1. TiMo2NbO8 (Immm): optB88-vdW formation enthalpy -2.64 eV per atom
2. TiMo₂VS₈ (P-6m2, #187): SevenNet-l3i5 (machine-learned potential) (remark: doubtful: it includes the strain energy of another functional's geometry) formation enthalpy -0.92 eV per atom
3. CdSnSb2 (I-42d): DFT (PBEsol) formation enthalpy 0.01 eV per atom
4. CdGaS2Cl (P2/m): DFT (PBE) formation enthalpy -0.53 eV per atom